{"formula": "amorphous 3:1:1 indium-gallium-zinc oxide", "case": "Ga atom (neighbours O at 1.83, 1.86, 1.86, 1.93 and 2.15 Å; nearest metal Zn at 2.80 Å; 2.6 Å from the defect) at interstitial H (charge +1; as a hydroxyl; nearest metals Ga at 2.6 Å, In at 2.6 Å, In at 2.6 Å, In at 3.0 Å and Zn at 3.2 Å)", "xc": "DFT-r2SCAN", "remark": "such values missed their lab check; a learned potential made the glass", "C_Q (e²qQ/h) of ⁷¹Ga [MHz]": -19.6, "quadrupolar asymmetry": 0.55}
{"formula": "interstitial O in non-crystalline InGaZnO4", "case": "mean over 3 sites with 2 In + 1 Ga around the defect's anion, Fermi level at the conduction band minimum, against ½O2", "xc": "DFT-HSE06", "remark": "a learned potential made the glass; not checked against measurements, and a related check on crystals missed", "defect formation energy E^f[X^q] for q = -2 [eV]": -1.16}
{"formula": "bare Cu(111)", "case": "reaction [C2H3O2]* + MoCl5 → Cl* + [C2H3O2]MoCl4* at a full inhibitor layer of acetic acid (bound by AcOH → C2H3O2* + ½ H2; 6.7 per nm²), 1.48 nm² cell", "xc": "optB88-vdW//r2SCAN+rVV10", "remark": "not checked against measurements", "reaction energy from the separated reactants to the adsorbed products [eV]": -0.77}
{"formula": "Si", "case": "substitutional Ti dopant, charge -1, spin 1/2, about D2d symmetry, nucleus: Si with 4 Si at 2.35 to 2.36 Å, 7.71 Å from the atom with the most spin, mean of 4 alike", "xc": "DFT-HSE06", "remark": "sensitive to the k-mesh; the isotropic part lacks core polarization", "²⁹Si A-tensor principal component of least magnitude [MHz]": 0.85, "intermediate-magnitude principal value of the ²⁹Si hyperfine tensor [MHz]": 0.85, "²⁹Si principal hyperfine coupling constant of largest magnitude [MHz]": 1.19}
{"formula": "Ru(10-11) with adsorbed CHCHCCH", "xc": "r2SCAN+rVV10//rev-vdW-DF2", "remark": "the same calculation in rev-vdW-DF2 missed its lab check", "ΔEf [CH4(g)/H2(g) reference] [eV]": 3.26}
{"formula": "an interstitial O2 molecule in amorphous In-Zn oxide (In:Zn = 1:1)", "case": "at a site beside a void where it rests at charge 0 as a triplet O2 molecule, with O bonded to In at 2.39 Å, and O bonded to In at 2.64 Å", "xc": "DD-PBE0", "remark": "a learned potential made the glass; not checked against measurements, and a related check on crystals missed; one site in one model", "effective U of the defect [eV]": 0.25}
{"formula": "gaseous CoH2F", "case": "name: fluorodihydridocobalt", "xc": "CCSD(T)//ωB97X-D3(BJ)", "remark": "not checked against measurements; a ground state's spin is unsure; a species has a lower, rearranged form; a structure keeps a stray imaginary mode", "adiabatic electron affinity (AEA) [eV]": 2.90}
{"formula": "AlN(0001) fully covered by NH2 and NH3 in a 3:1 ratio, one per top Al site", "case": "reaction N-H* + Ru(acac)3 → N-Ru(acac)2* + Hacac (Ru(acac)3 = tris(acetylacetonato)ruthenium), lateral cell area: 1.00 nm²", "xc": "r2SCAN+rVV10", "remark": "crowded by its periodic images; the polar slab has an unscreened field", "dTS(H–O) of the bond formed in the reaction [Å]": 1.05, "dTS(Ru–N) of the bond formed in the reaction [Å]": 2.05, "N–H separation at the saddle point for the bond that breaks [Å]": 1.66, "shorter of the two scissile ruthenium–oxygen bond distances at the transition state [Å]": 2.15, "longer of the two scissile Ru–O bond lengths in the TS geometry [Å]": 3.89, "TS imaginary frequency (lower bound) [cm-1]": 51}
{"formula": "α-cristobalite SiO2(101) with 4.9 single silanols per nm²", "case": "reacted CF2 (turned into CHF2O (with OH from the slab, on Si)), coverage 0.61 per nm²", "xc": "r2SCAN on r2SCAN+rVV10 geometries", "remark": "other products may be lower", "vacuum level (VL) shift due to the adsorbate, referenced to the adsorbate-free surface [eV]": 0.25}
{"formula": "reaction Al(CH3CH(CH2)CH3)2(Me-amd)* → Al(CH3CH(CH2)CH3)(Me-amd)* + CH3CH(CH2)CH3* on Al-terminated RuAl(100)", "case": "Me-amd: N,N'-dimethylacetamidinate", "xc": "rev-vdW-DF2", "remark": "this method missed its lab check", "intrinsic activation energy of the surface step, from the adsorbed reactant [eV]": 0.61, "transition-state energy relative to the gas-phase reactant [eV]": -1.26}
{"formula": "gaseous HfCl(OMe)3⁻", "case": "doublet, anion of: chlorotrimethoxohafnium", "xc": "ωB97X-D3(BJ)", "remark": "the ion is at best metastable", "Hf partial atomic charge (Hirshfeld) [e]": 0.48, "Cl partial atomic charge (Hirshfeld) [e]": -0.39, "net Hirshfeld charge per methoxo group [e]": -0.37, "Hirshfeld spin density on Hf": 0.88, "Hirshfeld spin density on Cl": 0.03, "Hirshfeld α − β electron population on each methoxo ligand": 0.03}
{"formula": "unsupported (111) nanosheet comprising 5 cationic layers of m-ZrO2 (P21/c)", "case": "adsorbate density 3 H2O/49 Å² on each face", "xc": "one-shot HSE06 on r2SCAN+rVV10 orbitals and geometries", "remark": "not checked against measurements; sensitive to the arrangement of H; the k-mesh can miss a band edge", "χ (bulk CBM, two-surface average) [eV]": 2.16}
{"formula": "anatase TiO2 with 1 Pb for Ti and 2 Ta for Ti in 8 formula units", "case": "lowest arrangement found, stress-free, space group P2, the ideal anatase cell's axes a ≤ b, single domain at 0 K and fixed strain", "xc": "DFT (LDA)", "remark": "the same calculation in r2SCAN+rVV10 missed its lab check; functionals disagree on how polar it is; one mode may be slightly unstable", "ΔD/(ε0 ΔE) along b between E = ±1 MV/cm": 40.5, "induced polarisation along the b axis at 1 MV/cm, in the stiffer sense [μC/cm2]": 3.31, "b-axis energy storage density (ESD) at 1 MV/cm in the stiffer sense [J/cm³]": 1.63, "ΔPb from 0 to 1 MV/cm (E ∥ b, softer sense) [μC/cm2]": 3.68, "Wst (1 MV/cm, E ∥ b, softer sense) [J/cm³]": 1.89}
{"formula": "polar Pca2₁ phase of ZrO2 with 6.25 cat.% Sc and compensating vacancies on 1.56% of O sites", "case": "zero stress, single Zr30Sc2O63 SQS, homogeneous polarization switching via Pbcm, O ions crossing the cation planes", "xc": "r2SCAN+rVV10", "mean distance moved by the anions relative to the cations [Å]": 0.710, "path-averaged effective charge of an anion [e]": -2.01}
{"formula": "O interstitial in an amorphous In-Ga mixed oxide (In:Ga = 1:2 by moles of metal)", "case": "site hosting a peroxo group at defect charge 0, each O bound to two Ga (1.88, 2.12 Å for one and 2.00, 2.01 Å for the other), Fermi level at the bottom of the conduction band, with respect to 1/2 O2", "xc": "HISS", "remark": "a learned potential made the glass; not checked against measurements, and a related check on crystals missed; a single hole may be bound too weakly; one site in one model; includes a lasting rearrangement of the glass", "defect formation energy E^f[X^q] for q = -1 [eV]": -0.83}
{"formula": "free pair of neutral gallium and niobium atoms", "case": "lowest-lying state found, measured from the free-atom dissociation limit", "xc": "scalar-relativistic r2SCAN", "remark": "not checked against measurements", "pair interaction energy at an interatomic distance of 0.3 Å [eV]": 8115.6, "pair interaction energy at an interatomic distance of 0.35 Å [eV]": 5470.3, "pair interaction energy at an interatomic distance of 0.4 Å [eV]": 3788.0, "pair interaction energy at an interatomic distance of 0.45 Å [eV]": 2704.4, "pair interaction energy at an interatomic distance of 0.5 Å [eV]": 1995.2, "pair interaction energy at an interatomic distance of 0.6 Å [eV]": 1074.6}